First-principles data

Within PBEsol, the Ba2InO3F(100) surface (P4/nmm) (thickness t = 4.2 Å) is found to have a γ_surf of 0.68 J/m2.

Within HISS, the Ni7Ge2Si(100) surface (I4/mmm) (thickness t = 5.4 Å) (remark: doubtful: it includes the strain energy of another functional's geometry) is found to have a γ_surf of 1.69 J/m2.

Within r²SCAN+D3(BJ), the TiV2C2(11-20) surface (R-3m) (thickness t = 5.9 Å) is found to have a γ_surf of 3.93 J/m2.

Within r2SCAN, the (001) surface of Sn4OF6 (P212121) (8.0 Å film) is found to have a γ_surf of 0.18 J/m2.